tetragonal MoSbO4 (I4_1md, #109) by hybrid DFT (HSE06) → computed band gap 0.20 eV
Ni2Hf2GeTe5 (R-3m) by r2SCAN+rVV10 (remark: the magnetic order is undecided) → net magnetic moment 0.01 μB per atom
cubic ErMn7O12 (Im-3, #204) by r2SCAN+U → density 6.05 g/cm³, energy above competing phases 59 meV/atom, states at Fermi level 0.15 per eV per atom
Fe5AlMo2O12 (R3) by r2SCAN+U → largest atomic moment 3.96 μB, magnetisation 0.50 T, lead of parallel spins over the best other order -165 meV per magnetic atom